First-principles data

According to DFT-r2SCAN, SrWO4 (P21/c) has a formation enthalpy of -2.83 eV per atom. When SrWO4 (I41/a) is measured, the formation enthalpy is -393 kcal/mol (298 K).
At the r2SCAN+rVV10 level, Y₂Ca₂LiAsS₄ (C2/m, #12) shows a crystal density of 3.46 g/cc, an energy relative to the most stable decomposition products of 59 meV per atom and an atomization energy per atom of 5.17 eV per atom.
At the DFT-r2SCAN level, AgI (F-43m) shows a r2SCAN-calculated ε_inf of 4.71. In the lab, AgI (F-43m) shows an electronic permittivity of 4.72 (zinc blende).
According to DFT-r2SCAN, Bi2Ir2O7 (Fd-3m) has a G of 90 GPa and an elastic modulus of 235 GPa.
According to r2SCAN+rVV10, SnAu₃ (Pmmn, #59) has a formation enthalpy of -0.02 eV per atom.
According to DFT-r2SCAN, CaSe (P6₃/mmc, #194) (temperature: 300) has a lattice thermal conductivity κ_L in the c direction at 300 K from the phonon BTE with the r2SCAN functional of 8.89 W/m-K.
At the DFT-HSE06 level, UKS₃ (Pnma, #62) shows a calculated E_g of 2.13 eV.
At the DFT-HSE06 level, Sn₂Ba₃O₆ (R3c, #161) shows a formation enthalpy of -2.17 eV per atom.
At the DFT-r2SCAN level, a (131)-oriented surface of CuLa₃As₂Te₂ (Fdd2, #43) shows a surface energy σ of 0.79 J/m².
According to Boltzmann equation in PET-MAD, on a structure that the potential relaxed and DFT didn't, AlKSi₇P₂ (P2₁/m, #11) (temperature: 300) has a MLIP-BTE ⟨κ_lat⟩ at 300 K of 14.09 W/m-K, a κ_ph at 300 K along the most thermally conductive direction, from the BTE using a machine learning potential (MLP) of 19.73 W/m-K, a phonon thermal conductivity κ_ph in the direction where it is lowest, from the Boltzmann equation with an ML potential at 300 K of 5.25 W/m-K, a κ_L anisotropy (max/min) at 300 K from the phonon BTE with an ML potential of 3.76, a mean phonon thermal conductivity κ_ph at 300 K for isotopically pure material (Boltzmann transport, machine-learned force field) of 14.55 W/m-K and a mean frequency-normalised phonon linewidth at 300 K from MLIP-based Boltzmann transport of 0.55 %.
At the r2SCAN+rVV10 level, the (01-15) surface of CaCo2GeO6 (R-3) (no spin) shows a surface energy σ of 1.78 J/m².
At the DFT-r2SCAN level, Cu2Si2As3P (P21/m) shows a magnetic moment of 0.00 μB/atom.